Calculated properties

formula	symmetry	case	functional	result
Al1 Cu2 Ti1	P63/mmc, no. 194	-	LDA	electronic DOS in a window of about ±0.2 eV centered on the Fermi energy 0.440 states/eV per atom
BaRhCu2	-	(11-20) film, about 8 Å thick (on the ordered crystal's own axes), with Pd for the outermost Cu	LDA	electronic DOS in a window of about ±0.2 eV centered on the Fermi energy 0.864 states/eV per atom
Cu1 Mg4 Pt5	P4/mmm, no. 123	-	optB88-vdW	electronic DOS in a window of about ±0.2 eV centered on the Fermi energy 0.259 states/eV per atom
Sb1 Sc2(1 0 1)	P4/nmm, no. 129	3.7 Å thick	SOGGA	electronic DOS in a window of about ±0.2 eV centered on the Fermi energy 2.142 states/eV per atom
Ca1 Mg1 Y1 Zn1(1 1 0)	F-43m, no. 216	5.2 Å thick	AM05	electronic DOS in a window of about ±0.2 eV centered on the Fermi energy 0.656 states/eV per atom
MgLa2Y	P4mm	-	HISS	electronic DOS in a window of about ±0.2 eV centered on the Fermi energy 1.050 states/eV per atom; average vF 3.279 10⁵ m/s
In5 Rh2 Zn1(0 0 1)	P42/m, no. 84	3.6 Å thick	r2SCAN+rVV10	electronic DOS in a window of about ±0.2 eV centered on the Fermi energy 0.686 states/eV per atom
Cu1 Mo1 Ti6(1 0 0)	I4/mmm, no. 139	6.4 Å thick	SOGGA	electronic DOS in a window of about ±0.2 eV centered on the Fermi energy 1.329 states/eV per atom
NbNiGe	I4/mmm	(001) surface, 19.3 Å film	r²SCAN	electronic DOS in a window of about ±0.2 eV centered on the Fermi energy 0.646 states/eV per atom
Y8Ag2Ga	-	(100) film, about 8 Å thick (on the ordered crystal's own axes), with Li for the outermost Ag	WC	electronic DOS in a window of about ±0.2 eV centered on the Fermi energy 1.279 states/eV per atom
Ni2 Pt1 Si3(11-20)	R3m, no. 160	5.6 Å thick	PBEsol	electronic DOS in a window of about ±0.2 eV centered on the Fermi energy 0.431 states/eV per atom
V2 W5(0 0 1)	C2/m, no. 12	20.6 Å thick	r2SCAN+SOC	electronic DOS in a window of about ±0.2 eV centered on the Fermi energy 0.570 states/eV per atom
TiCuAl2	R-3m	(11-20) surface, 5.6 Å film	r²SCAN	electronic DOS in a window of about ±0.2 eV centered on the Fermi energy 0.659 states/eV per atom
Ta5Mo	Cmmm	(010) surface, 6.9 Å film	HISS	electronic DOS in a window of about ±0.2 eV centered on the Fermi energy 1.012 states/eV per atom
Zr2Ag3	P4/nmm	(100) surface, 3.5 Å film	r2SCAN+D3(BJ)-ATM	electronic DOS in a window of about ±0.2 eV centered on the Fermi energy 0.864 states/eV per atom
ScHfIrCu	F-43m	(110) surface, 4.5 Å film	vdW-DF-cx	electronic DOS in a window of about ±0.2 eV centered on the Fermi energy 0.898 states/eV per atom